First-principles data

c-AsB, Na-for-B substitution (Na_B) | r2SCAN with HSE06 band edges (remark: not converged with the cell's size; may be too deep) | ZPL of the conduction-band-to-defect transition (initial charge state +1) 1.36 eV | structural relaxation energy after a defect of charge +1 captures an electron 0.17 eV | mean energy of the phonons coupled to electron capture by a center of charge +1 45 meV | configuration-coordinate crossing-point barrier for electron capture by the +1 charge state 2.07 eV | emission bandwidth at 300 K for electron capture by a center of charge +1 0.25 eV
SiHF/RhSi(011) (MnP-type, Si-terminated, axes b < a < c) | optB88-vdW//rev-vdW-DF2 (remark: the same calculation in rev-vdW-DF2 missed its lab check) | E_f [HF(g)/SiH4(g)/H2(g) reference] -2.19 eV
amorphous SiO2 with 1.4 free OH groups per nm², one impact of a neutral 25 eV Ar atom, incident along the normal, aimed at a point 0.1 Å from the highest Si atom, on a line that passes 1.28 Å from O at the top and 1.96 Å from H 0.1 Å above the top, slab at 0 K, at the moment of the greatest force on the projectile | r2SCAN+rVV10 on r2SCAN geometries (remark: not checked against measurements; one trajectory, not a mean; a learned potential made the glass) | potential energy relative to the slab at rest and the projectile at infinity 11.87 eV
atomic P adsorbed on Al-terminated θ-CuAl2(001) | rev-vdW-DF2 | q_ads (Bader) -1.84 e | adsorbate-induced work function change, one adsorbate per 1.46 nm² 0.28 eV | highest harmonic wavenumber of the adsorbate 310 cm-1
gas-phase oxidative addition Ru(C2H5)Cp(CO) + CH4 → RuH(C2H5)(CH3)Cp(CO) | r2SCAN-D4//ωB97X-D3(BJ) (remark: the same calculation in ωB97M-V missed its lab check on activation energies; a lower saddle may exist) | 298 K enthalpy of the transition structure for elementary step 1 of 2 on the singlet PES relative to infinitely separated reactants 54.5 kJ/mol
CH3N on Si-terminated Mo3Si(110) | rev-vdW-DF2 | d(N_ads–Si_surf), shortest 1.77 Å | d(N_ads–Mo_surf), shortest 2.15 Å | C–H bond length in the adsorbate 1.10 Å | C–N bond length in the adsorbate 1.46 Å
a-In-Ga-O (In:Ga = 2:1) containing an O_i defect, at a site where it rests at charge 0 as a peroxide ion, with O bonded to In at 2.26 Å, In at 2.35 Å, and O bonded to Ga at 1.93 Å, In at 2.21 Å, In at 2.40 Å, Fermi level at the conduction band minimum, against ½O2 | HISS (remark: a learned potential made the glass; not checked against measurements, and a related check on crystals missed; a single hole may be bound too weakly; one site in one model) | energy required to form the defect in charge state -1 -0.38 eV
2×1-reconstructed Si(100) with both atoms of each dimer terminated by one H apiece, SnCl4 adsorbed, 1.18 nm² cell | r2SCAN+rVV10 | shortest adsorbate–surface Sn–H distance (Sn of the adsorbate, H of the surface) 3.02 Å